Computed values

With r²SCAN+U, we obtain for KLiMn2Si4O12 (space group C2/m) (at 600 K) a lattice thermal conductivity within one 100 nm grain (a) of 4.0 W/(m K), a lattice thermal conductivity within one 100 nm grain (b) of 4.4 W/(m K) and a lattice thermal conductivity within one 100 nm grain (c) of 0.71 W/(m K). With r²SCAN+rVV10, we obtain for In4CdAs4Se (space group R3m) (for T = 600 K) a lattice thermal conductivity within one 100 nm grain (a) of 2.6 W/(m K), a lattice thermal conductivity within one 100 nm grain (b) of 2.6 W/(m K) and a lattice thermal conductivity within one 100 nm grain (c) of 1.8 W/(m K).